{"compound": "Sc5Se6", "space_group": "C2/m", "method": "r²SCAN+rVV10", "mean atomic volume [Å³ per atom]": 21.5}